At the RPBE//r²SCAN+rVV10 level, the reaction HCl(g) → HCl(surface, split or whole) on hydroxylated wurtzite ZnO(0001), with 5.6 bridging OH per nm², after adsorbing 0.9 HCl per nm² (1.08 nm² cell) (remark: not checked against measurements; a rebuilt layer, which a real surface needn't reach; the polar slab has an unscreened field) shows a mean reaction energy (from zero up to this coverage) of -1.86 eV.